## Sn₄Zr₅ (P6₃/mcm)
DFT (r2SCAN) results
imaginary part of the interband dielectric function at 3 eV: 16
imaginary part of the interband dielectric function at 5 eV: 11

## Co₄ZrSi₂ (P4₂/mnm)
DFT (r2SCAN) results
imaginary part of the interband dielectric function at 0.5 eV: 65
imaginary part of the interband dielectric function at 0.75 eV: 42
imaginary part of the interband dielectric function at 1 eV: 37
imaginary part of the interband dielectric function at 1.25 eV: 37
imaginary part of the interband dielectric function at 1.5 eV: 34
imaginary part of the interband dielectric function at 2 eV: 25

## Ni₅SbP (P4/mmm)
DFT (r2SCAN) results
imaginary part of the interband dielectric function at 0.5 eV: 63
imaginary part of the interband dielectric function at 0.75 eV: 32
imaginary part of the interband dielectric function at 1 eV: 21
imaginary part of the interband dielectric function at 1.25 eV: 24
imaginary part of the interband dielectric function at 1.5 eV: 28
imaginary part of the interband dielectric function at 2 eV: 15

## Al₃CuScY₂Ge₂ (Amm2)
DFT (r2SCAN) results
imaginary part of the interband dielectric function at 3 eV: 15
imaginary part of the interband dielectric function at 5 eV: 8.5

## Y2MgMnC (P4/mmm)
DFT (r2SCAN) results
imaginary part of the interband dielectric function at 0.5 eV: 62
imaginary part of the interband dielectric function at 0.75 eV: 45
imaginary part of the interband dielectric function at 1 eV: 27
imaginary part of the interband dielectric function at 1.25 eV: 15
imaginary part of the interband dielectric function at 1.5 eV: 14
imaginary part of the interband dielectric function at 2 eV: 12

## PtPd₂W (P4mm)
DFT (r2SCAN) results
imaginary part of the interband dielectric function at 0.5 eV: 74
imaginary part of the interband dielectric function at 0.75 eV: 46
imaginary part of the interband dielectric function at 1 eV: 38
imaginary part of the interband dielectric function at 1.25 eV: 38
imaginary part of the interband dielectric function at 1.5 eV: 32
imaginary part of the interband dielectric function at 2 eV: 25

## Rh₂GeAs (P2₁/m)
DFT (r2SCAN) results
imaginary part of the interband dielectric function at 3 eV: 17
imaginary part of the interband dielectric function at 5 eV: 13

## HfCuGa (P63mc)
DFT (r2SCAN) results
imaginary part of the interband dielectric function at 3 eV: 13
imaginary part of the interband dielectric function at 5 eV: 12

## SnZn₂Ca₃ (Cmmm)
DFT (r2SCAN) results
imaginary part of the interband dielectric function at 0.5 eV: 41
imaginary part of the interband dielectric function at 0.75 eV: 18
imaginary part of the interband dielectric function at 1 eV: 13
imaginary part of the interband dielectric function at 1.25 eV: 15
imaginary part of the interband dielectric function at 1.5 eV: 15
imaginary part of the interband dielectric function at 2 eV: 12

## GaIn₂ (C2/m)
DFT (r2SCAN) results
imaginary part of the interband dielectric function at 3 eV: 6.0
imaginary part of the interband dielectric function at 5 eV: 1.2

## AgGaSn (Imm2)
DFT (r2SCAN) results
imaginary part of the interband dielectric function at 3 eV: 15
imaginary part of the interband dielectric function at 5 eV: 3.9

## AgYSi (Pnma)
DFT (r2SCAN) results
imaginary part of the interband dielectric function at 0.5 eV: 14
imaginary part of the interband dielectric function at 0.75 eV: 14
imaginary part of the interband dielectric function at 1 eV: 19
imaginary part of the interband dielectric function at 1.25 eV: 23
imaginary part of the interband dielectric function at 1.5 eV: 24
imaginary part of the interband dielectric function at 2 eV: 23